With mBJ, we obtain for PbB2GeO6 [R-3] ((0001) in-plane biaxial strain of -1.5%, no out-of-plane cell relaxation) a calculated lowest direct bandgap of 5.788 eV.